| formula | system | method | remark | result |
|---|---|---|---|---|
| substrate-free HfO2 film with a thickness of 8 cation layers, cut parallel to the (011) plane of the polar Pca21 crystal | P along c, 1 F⁻ adsorbed on the P+ surface and 1 F substituting for O on the P− surface per 37 Å² | PBEsol on r2SCAN+rVV10 geometries | not checked against measurements | E_surf (mean of both faces, relative to the crystal and free HF and H2O at 0 K) 0.95 J m-2; excess energy over the bulk monoclinic (P21/c) polymorph and free HF and H2O molecules at 0 K 336.3 meV per cation; polymorph energy of the bulk from which the slab was cut, measured from the monoclinic (P21/c) bulk 60.0 meV per cation; vacuum level of the positively polarized surface relative to the negatively polarized surface 1.93 eV |
| t-Hf0.5Zr0.5O2 (110) slab in vacuum (P42/nmc, 8 cation layers) | 3.6 × 3.6 × 5.2 Å cell setting, Hf/Zr ordered in alternate layers, 2 O removed per 26 Å² of each surface and 2 F added per atom removed | r2SCAN+rVV10 | not checked against measurements; it may have no barrier to the lower form; only metastable | E_surf (mean of both faces, relative to the crystal and free HF and H2O at 0 K) -1.41 J m-2; excess energy over the bulk monoclinic (P21/c) polymorph and free HF and H2O molecules at 0 K -193.0 meV per cation; oxygen-to-fluorine substitution energy of the bare film per O replaced by 2 F (reactant HF, byproduct H2O, negative if favorable) -2.838 eV; energy relative to the most stable structure found for this film 48 meV per cation; absolute vacuum-level difference between the two surfaces 0.07 eV; IP − IP_bare (each from the bulk valence band edge and averaged over both faces) 0.24 eV |
| free-standing (010) slab of monoclinic (P21/c) ZrO2 with 6 cation layers | 1×2 surface cell, no adsorbates | one-shot HSE06 on r2SCAN+rVV10 orbitals and geometries | not checked against measurements | E_surf (mean of both faces) 1.29 J m-2; total energy relative to the bulk m-phase (P21/c) 360.8 meV per cation |
| free-standing (0001) film of 4 cation layers cut from hexagonal (P-3m1) La2O3 | indexed with a = 3.9 Å, b = 3.9 Å, c = 6.1 Å, slab cell relaxed in plane, per-area values normalized to the as-cut area, no adsorbates | LDA on r2SCAN+rVV10 geometries | not checked against measurements | E_surf (mean of both faces) 0.84 J m-2; energy relative to the bulk hexagonal (P-3m1) phase 351.4 meV per cation; absolute vacuum-level difference between the two surfaces 0.01 eV |